First-principles data

| Formula | Symmetry | Method | Result |
|---|---|---|---|
| Mn3Cr4CmO12 | Im-3 | r²SCAN+U | mean Mn Bader volume 8.9 Å³; mean Cr Bader volume 7.4 Å³; mean Bader volume per curium atom 15.3 Å³; mean O Bader volume 10.9 Å³ |
| BaSrAs3 | Cmmm | r²SCAN+rVV10 | mean Ba Bader volume 27.5 Å³; mean Sr Bader volume 20.2 Å³; mean As Bader volume 31.7 Å³ |
| AcZrAsO2 | Cmcm | r2SCAN | mean Ac Bader volume 21.5 Å³; mean Zr Bader volume 12.6 Å³; mean As Bader volume 29.4 Å³; mean O Bader volume 14.1 Å³ |
| La2Zn | Cmcm | r2SCAN | mean La Bader volume 30.6 Å³; mean Zn Bader volume 29.6 Å³ |
| La2Mg7 | R-3m | r2SCAN | mean La Bader volume 31.6 Å³; mean Mg Bader volume 25.0 Å³ |
| ZrMnAl2 | Cmcm | r2SCAN | mean Zr Bader volume 16.0 Å³; mean Mn Bader volume 20.8 Å³; mean Al Bader volume 15.6 Å³ |
| AuGeTe | P1 | r²SCAN+rVV10 | mean Au Bader volume 27.6 Å³; mean Ge Bader volume 19.8 Å³; mean Te Bader volume 32.6 Å³ |
| Hf5Ru4Cu | P4/mmm | r2SCAN | mean Hf Bader volume 13.3 Å³; mean Ru Bader volume 21.1 Å³; mean Cu Bader volume 17.9 Å³ |
| CaAu12 | I4/mmm | r2SCAN | mean Ca Bader volume 14.4 Å³; mean Au Bader volume 19.6 Å³ |
| ZrNb6Cl18 | R-3 | r²SCAN+rVV10 | mean Zr Bader volume 11.8 Å³; mean Nb Bader volume 13.7 Å³; mean Cl Bader volume 27.0 Å³ |
| α-dicesium molybdate | - | r2SCAN | mean Cs Bader volume 36.2 Å³; mean Mo Bader volume 11.2 Å³; mean O Bader volume 19.7 Å³ |
| ordered Mg0.5Hg0.5Se | Pmn2_1 | r²SCAN+rVV10 | mean Mg Bader volume 6.9 Å³; mean Hg Bader volume 26.8 Å³; mean Se Bader volume 38.1 Å³ |